We ran LDA on ZnZr₅ in P4/mmm (remark: doubtful: it includes the strain energy of another functional's geometry) and found that its formation enthalpy is -0.05 eV atom⁻¹.
We ran optPBE-vdW on AuCsF₆ in R3̄m and found that its formation enthalpy is -1.68 eV atom⁻¹.
When Mo₄Nb₂TaTi in R3̄m is calculated with HSE06 (remark: doubtful: it includes the strain energy of another functional's geometry), the formation enthalpy is -0.10 eV atom⁻¹.
We ran optPBE-vdW on CuLa₂Ba in P4mm and found that its formation enthalpy is -0.03 eV atom⁻¹.
We ran r2SCAN on K₄IBrCl₂F₄ in Amm2 and found that its formation enthalpy is -2.03 eV atom⁻¹.
We ran PBEsol on FeAlB₂O₆ in R3̄ (remark: not the ground state) and found that its formation enthalpy is -2.28 eV atom⁻¹.
When CoAlSb in F-43m is calculated with r2SCAN, the formation enthalpy is -0.24 eV atom⁻¹.
When Zn₆AuPd₂ in P6̄2m is calculated with MACE-MPA-0 (machine-learned potential), the formation enthalpy is -0.29 eV atom⁻¹.
When SnSc₂O₅ in Cmc2₁ is calculated with HSE06, the formation enthalpy is -2.83 eV atom⁻¹.
We ran MACE-MPA-0 (machine-learned potential) on AlGaTlP₃ in P3m1 and found that its formation enthalpy is -0.25 eV atom⁻¹.
When ZnAg₂Cl₄ in I4̄ is calculated with PET-OMAD-S (machine-learned potential), the formation enthalpy is -0.73 eV atom⁻¹.
When monoclinic ZrO2 in P21/c is calculated with PBEsol (remark: doubtful: two programs disagree under PBEsol), the formation enthalpy is -3.52 eV atom⁻¹. In experiments on it, the formation enthalpy is -3.7806 eV/atom (monoclinic, 298 K).
We ran PBEsol on NiPtRu₂ in Pmmm and found that its formation enthalpy is 0.11 eV atom⁻¹.
When AlV in Cm is calculated with r2SCAN+rVV10 (remark: doubtful: it includes the strain energy of another functional's geometry), the formation enthalpy is -0.23 eV atom⁻¹.
We ran PET-MAD-S 1.6+D3(BJ) (machine-learned potential) on Ca₂MgF₆ in P3̄1m and found that its formation enthalpy is -4.02 eV atom⁻¹.
We ran LDA on Al₃GaIn₂P₆ in P4̄m2 and found that its formation enthalpy is -0.45 eV atom⁻¹.
We ran RPA@r2SCAN on AlRhMo in I4mm (remark: doubtful: it includes the strain energy of another functional's geometry) and found that its formation enthalpy is -0.48 eV atom⁻¹.
We ran r2SCAN on Hf₂CGe in R3m and found that its formation enthalpy is -0.88 eV atom⁻¹.
When W4Rh in I4/m is calculated with r2SCAN, the formation enthalpy is 0.16 eV atom⁻¹.
We ran vdW-DF-cx on Mo₂CrLi₃O₆ in C2/m (remark: not the ground state; doubtful) and found that its formation enthalpy is -2.16 eV atom⁻¹.
We ran HSE06 on Ba2CoO3 in Immm and found that its formation enthalpy is -2.19 eV atom⁻¹.
When W₂Ta₂CN₃ in Pmm2 is calculated with AM05 (remark: doubtful: it includes the strain energy of another functional's geometry), the formation enthalpy is -0.75 eV atom⁻¹.
When BaSr4O5 in C2/m is calculated with WC (remark: doubtful: it includes the strain energy of another functional's geometry), the formation enthalpy is -2.74 eV atom⁻¹.
We ran rVV10 on MoTaSe₃Te in P3m1 and found that its formation enthalpy is -0.55 eV atom⁻¹.
We ran LDA on ZnCu₄Hf in F4̄3m and found that its formation enthalpy is -0.19 eV atom⁻¹.
When CuSbS in Pnma is calculated with PBEsol, the formation enthalpy is -0.15 eV atom⁻¹.
When GaNi₂Nd₂ in Immm is calculated with PBEsol, the formation enthalpy is -0.48 eV atom⁻¹.
We ran PBEsol on Al₈NiSc₂ in P4/mmm and found that its formation enthalpy is -0.49 eV atom⁻¹.
When AuAsSe in Cm is calculated with r2SCAN+D3(BJ), the formation enthalpy is 0.02 eV atom⁻¹.
We ran PBEsol on CrAu2 in P63/mmc (remark: not the ground state) and found that its formation enthalpy is 0.35 eV atom⁻¹.
We ran HSE06 on Mg4Te7O in R3 (remark: doubtful: it includes the strain energy of another functional's geometry) and found that its formation enthalpy is -0.78 eV atom⁻¹.
When SnCdSiO₅ in C2/c is calculated with LDA (remark: doubtful: it includes the strain energy of another functional's geometry), the formation enthalpy is -2.23 eV atom⁻¹.